Rb2VOF5 (space group I4mm) by r²SCAN shifted to the HSE06 gap → ordinary refractive index at 589 nm 1.55, RI at 589 nm (along c) 1.70
C$_{15}$H$_{12}$BrN$_{3}$O (space group #4) by r²SCAN+rVV10 shifted to the HSE06 gap → refractive index at 589 nm nearly normal to the bc plane 1.76, refractive index n$_{b}$ at 589 nm 1.94, refractive index at 589 nm at 8° to the c axis 1.95
rubidium zinc ruthenium fluoride Rb2Zn3RuF12 (space group R-3m) by r²SCAN shifted to the HSE06 gap → ordinary refractive index at 589 nm 1.52, RI at 589 nm (along c) 1.53
C14H11NO4 (space group C2/c) by r²SCAN+rVV10 shifted to the HSE06 gap → refractive index at 589 nm at 56° to the c axis 1.58, refractive index n$_{b}$ at 589 nm 2.03, refractive index n at 34° from [100] (λ = 589 nm) 2.27
Tl$_{2}$PaU$_{2}$S$_{6}$ (space group #12) by r²SCAN+rVV10 shifted to the HSE06 gap → refractive index n at 4° from [100] (λ = 589 nm) 1.83, refractive index n$_{b}$ at 589 nm 1.95, index of refraction at 589 nm almost perpendicular to the ab-plane 2.69
CsZnVP$_{6}$O$_{18}$ (space group #1) by r²SCAN+U shifted to the HSE06 gap → principal refractive index at 589 nm (49° from b) 1.55, refractive index at 589 nm at 43° to the c axis 1.56, refractive index n at 44° from [100] (λ = 589 nm) 1.59
K4Tb3HoS8 (space group R-3m) by r²SCAN+rVV10 shifted to the HSE06 gap → ordinary refractive index at 589 nm 2.31, RI at 589 nm (along c) 2.18
MgInGaTe4 (space group I-4) by r²SCAN shifted to the HSE06 gap with spin–orbit coupling → ordinary refractive index at 589 nm 3.33, RI at 589 nm (along c) 3.29
Ag$_{2}$BeSnS$_{4}$ (space group #121) by r²SCAN shifted to the HSE06 gap → ordinary refractive index at 589 nm 2.59, RI at 589 nm (along c) 2.80
Sr2CuO2(CO3) (space group I4/m) by r²SCAN shifted to the HSE06 gap → ordinary refractive index at 589 nm 2.17, RI at 589 nm (along c) 1.78
Fe$_{2}$TiO$_{5}$ (space group #15) by r²SCAN+U shifted to the HSE06 gap → RI at 589 nm (along c) 2.41, refractive index n at 589 nm for polarisation normal to (100) 2.50, refractive index n$_{b}$ at 589 nm 2.53 [measured: Fe2TiO5 (pseudobrookite, Cmcm): refractive index = 2.39 (at 589 nm)]
Na2AgPbCl8 (space group P-1) by r²SCAN+rVV10 shifted to the HSE06 gap → refractive index at 589 nm at 41° to the c axis 1.84, principal refractive index at 589 nm (29° from b) 1.95, refractive index at 589 nm at 49° to the c axis 2.34